Calculated properties

With detailed balance with unit sticking on r2SCAN+rVV10//rev-vdW-DF2, we obtain for adsorbed cyclo-C(CH$_2$)CHCHCHCH on the (111) surface of platinum (remark: the same calculation in rev-vdW-DF2 missed its lab check on binding energies) a log10(k$_{des}$/s⁻¹) at 200 °C of -22.8, a log10(k$_{des}$/s⁻¹) at 300 °C of -15.5 and a log10(k$_{des}$/s⁻¹) at 400 °C of -10.4.
With detailed balance with unit sticking on r2SCAN+rVV10//rev-vdW-DF2, we obtain for CO adspecies on the Si termination of NbSi$_2$(10$\bar{1}$2) (remark: the same calculation in rev-vdW-DF2 missed its lab check on binding energies) a log10(k$_{des}$/s⁻¹) at 200 °C of 0.8, a log10(k$_{des}$/s⁻¹) at 300 °C of 3.3 and a log10(k$_{des}$/s⁻¹) at 400 °C of 5.1.
Calculations on H$_2$ on N/Ti-terminated TiN(100) with detailed balance with unit sticking on rev-vdW-DF2 (remark: this method missed its lab check on binding energies) yield a log10(k$_{des}$/s⁻¹) at 200 °C of 13.2, a log10(k$_{des}$/s⁻¹) at 300 °C of 13.2 and a log10(k$_{des}$/s⁻¹) at 400 °C of 13.2.
Calculations on NH3 adsorbed on Co/Si-terminated CoSi2(110) with detailed balance with unit sticking on r2SCAN+rVV10//rev-vdW-DF2 (remark: the same calculation in rev-vdW-DF2 missed its lab check on binding energies) yield a log10(k$_{des}$/s⁻¹) at 200 °C of 4.4, a log10(k$_{des}$/s⁻¹) at 300 °C of 6.2 and a log10(k$_{des}$/s⁻¹) at 400 °C of 7.5.
With detailed balance with unit sticking on rev-vdW-DF2, we obtain for AlH2Cp adsorbed on Al/Rh-terminated RhAl(110) (remark: this method missed its lab check on binding energies; some starts fell apart, so it may be short-lived) a log10(k$_{des}$/s⁻¹) at 200 °C of -16.0, a log10(k$_{des}$/s⁻¹) at 300 °C of -9.9 and a log10(k$_{des}$/s⁻¹) at 400 °C of -5.6.
Calculations on HN(CH$_3$)$_2$* on Ir(111) with detailed balance with unit sticking on r2SCAN+rVV10//rev-vdW-DF2 (remark: the same calculation in rev-vdW-DF2 missed its lab check on binding energies) yield a log10(k$_{des}$/s⁻¹) at 200 °C of -0.8, a log10(k$_{des}$/s⁻¹) at 300 °C of 2.3 and a log10(k$_{des}$/s⁻¹) at 400 °C of 4.5.
With detailed balance with unit sticking on RPBE//rev-vdW-DF2, we obtain for MoF4 adsorbed on Si-terminated tetragonal MoSi2(112) (remark: the same calculation in rev-vdW-DF2 missed its lab check on binding energies; some starts fell apart, so it may be short-lived) a log10(k$_{des}$/s⁻¹) at 200 °C of -0.9, a log10(k$_{des}$/s⁻¹) at 300 °C of 2.4 and a log10(k$_{des}$/s⁻¹) at 400 °C of 4.8.
With detailed balance with unit sticking on r2SCAN+rVV10//rev-vdW-DF2, we obtain for a cyclo[CH$_2$CH$_2$CH$_2$CH$_2$CHCH] ring adsorbed on the Si-terminated TiSi$_2$(111) surface (C54 structure) (remark: the same calculation in rev-vdW-DF2 missed its lab check on binding energies) a log10(k$_{des}$/s⁻¹) at 200 °C of 8.8, a log10(k$_{des}$/s⁻¹) at 300 °C of 10.3 and a log10(k$_{des}$/s⁻¹) at 400 °C of 11.4.
With detailed balance with unit sticking on rev-vdW-DF2, we obtain for Al(N(CH3)2)2(dmap) adsorbed on Al/Ni-terminated NiAl(110) (dmap: 1-dimethylamino-2-propoxide) (remark: this method missed its lab check on binding energies) a log10(k$_{des}$/s⁻¹) at 200 °C of -4.9, a log10(k$_{des}$/s⁻¹) at 300 °C of -0.4 and a log10(k$_{des}$/s⁻¹) at 400 °C of 2.7.
Calculations on EtCpH adsorbed on Al/Ir-terminated IrAl(110) (EtCpH: 1-ethylcyclopentadiene) with detailed balance with unit sticking on rev-vdW-DF2 (remark: this method missed its lab check on binding energies) yield a log10(k$_{des}$/s⁻¹) at 200 °C of -2.5, a log10(k$_{des}$/s⁻¹) at 300 °C of 1.2 and a log10(k$_{des}$/s⁻¹) at 400 °C of 3.8.
With detailed balance with unit sticking on optB88-vdW//rev-vdW-DF2, we obtain for H$_2$ adspecies on the Al termination of Al$_3$Ta(110) (remark: the same calculation in rev-vdW-DF2 missed its lab check on binding energies) a log10(k$_{des}$/s⁻¹) at 200 °C of 11.5, a log10(k$_{des}$/s⁻¹) at 300 °C of 11.4 and a log10(k$_{des}$/s⁻¹) at 400 °C of 11.4.
With detailed balance with unit sticking on optB88-vdW//rev-vdW-DF2, we obtain for I adatom on Si-terminated NiSi$_2$(111) (remark: the same calculation in rev-vdW-DF2 missed its lab check on binding energies) a log10(k$_{des}$/s⁻¹) at 200 °C of -12.6, a log10(k$_{des}$/s⁻¹) at 300 °C of -8.0 and a log10(k$_{des}$/s⁻¹) at 400 °C of -4.7.
Calculations on AlH(N(CH3)2)2 adsorbed on Al-terminated RuAl(100) with detailed balance with unit sticking on rev-vdW-DF2 (remark: this method missed its lab check on binding energies) yield a log10(k$_{des}$/s⁻¹) at 200 °C of -14.5, a log10(k$_{des}$/s⁻¹) at 300 °C of -8.5 and a log10(k$_{des}$/s⁻¹) at 400 °C of -4.3.
Calculations on AlClI2 adsorbed on Al-terminated θ-CuAl2(001) with detailed balance with unit sticking on RPBE//rev-vdW-DF2 (remark: the same calculation in rev-vdW-DF2 missed its lab check on binding energies) yield a log10(k$_{des}$/s⁻¹) at 200 °C of 4.1, a log10(k$_{des}$/s⁻¹) at 300 °C of 6.3 and a log10(k$_{des}$/s⁻¹) at 400 °C of 7.8.
With detailed balance with unit sticking on optB88-vdW//rev-vdW-DF2, we obtain for SiI2 adsorbed on Si/Ti-terminated Ti5Si3(0001) (remark: the same calculation in rev-vdW-DF2 missed its lab check on binding energies; the program warned about an electronic state; some starts fell apart, so it may be short-lived) a log10(k$_{des}$/s⁻¹) at 200 °C of -22.9, a log10(k$_{des}$/s⁻¹) at 300 °C of -15.9 and a log10(k$_{des}$/s⁻¹) at 400 °C of -11.0.
Calculations on HCN on MnP-type RhSi(011), Si-terminated, in the b < a < c axis setting with detailed balance with unit sticking on rev-vdW-DF2 (remark: this method missed its lab check on binding energies) yield a log10(k$_{des}$/s⁻¹) at 200 °C of 6.1, a log10(k$_{des}$/s⁻¹) at 300 °C of 8.0 and a log10(k$_{des}$/s⁻¹) at 400 °C of 9.2.
With detailed balance with unit sticking on rev-vdW-DF2, we obtain for adsorbed HI on the silicon-terminated (210) surface of HfSi (indexed with b < c < a) (remark: this method missed its lab check on binding energies) a log10(k$_{des}$/s⁻¹) at 200 °C of 7.6, a log10(k$_{des}$/s⁻¹) at 300 °C of 8.8 and a log10(k$_{des}$/s⁻¹) at 400 °C of 9.6.
With detailed balance with unit sticking on optB88-vdW//rev-vdW-DF2, we obtain for HI adspecies on the Al termination of Al$_3$Ti(110) (remark: the same calculation in rev-vdW-DF2 missed its lab check on binding energies; some starts fell apart, so it may be short-lived) a log10(k$_{des}$/s⁻¹) at 200 °C of 11.2, a log10(k$_{des}$/s⁻¹) at 300 °C of 11.7 and a log10(k$_{des}$/s⁻¹) at 400 °C of 12.0.
With detailed balance with unit sticking on optB88-vdW//rev-vdW-DF2, we obtain for AlF* on Mo(111) (remark: the same calculation in rev-vdW-DF2 missed its lab check on binding energies) a log10(k$_{des}$/s⁻¹) at 200 °C of -14.8, a log10(k$_{des}$/s⁻¹) at 300 °C of -9.4 and a log10(k$_{des}$/s⁻¹) at 400 °C of -5.7.
With detailed balance with unit sticking on rev-vdW-DF2, we obtain for SiBr2 adsorbed on Si-terminated ZrSi2(021) (axes c < a < b) (remark: this method missed its lab check on binding energies; some starts fell apart, so it may be short-lived) a log10(k$_{des}$/s⁻¹) at 200 °C of -7.5, a log10(k$_{des}$/s⁻¹) at 300 °C of -3.2 and a log10(k$_{des}$/s⁻¹) at 400 °C of -0.3.
Calculations on SiH$_3$CH$_3$ on Co/Si-terminated CoSi(100) with detailed balance with unit sticking on RPBE//rev-vdW-DF2 (remark: the same calculation in rev-vdW-DF2 missed its lab check on binding energies) yield a log10(k$_{des}$/s⁻¹) at 200 °C of 11.3, a log10(k$_{des}$/s⁻¹) at 300 °C of 12.2 and a log10(k$_{des}$/s⁻¹) at 400 °C of 12.7.
Calculations on cyclo[CH$_2$CH$_2$CH$_2$CH$_2$CH$_2$CH$_2$] on Ru/Si-terminated CsCl-type RuSi(110) with detailed balance with unit sticking on r2SCAN+rVV10//rev-vdW-DF2 (remark: the same calculation in rev-vdW-DF2 missed its lab check on binding energies) yield a log10(k$_{des}$/s⁻¹) at 200 °C of 8.9, a log10(k$_{des}$/s⁻¹) at 300 °C of 10.0 and a log10(k$_{des}$/s⁻¹) at 400 °C of 10.7.
With detailed balance with unit sticking on rev-vdW-DF2, we obtain for SiF$_4$* on Si-terminated PtSi(011) (setting with b < a < c) (remark: this method missed its lab check on binding energies) a log10(k$_{des}$/s⁻¹) at 200 °C of 13.1, a log10(k$_{des}$/s⁻¹) at 300 °C of 13.3 and a log10(k$_{des}$/s⁻¹) at 400 °C of 13.4.
Calculations on CH$_2$CO* on Ru(10$\bar{1}$1) with detailed balance with unit sticking on rev-vdW-DF2 (remark: this method missed its lab check on binding energies) yield a log10(k$_{des}$/s⁻¹) at 200 °C of -8.5, a log10(k$_{des}$/s⁻¹) at 300 °C of -3.9 and a log10(k$_{des}$/s⁻¹) at 400 °C of -0.6.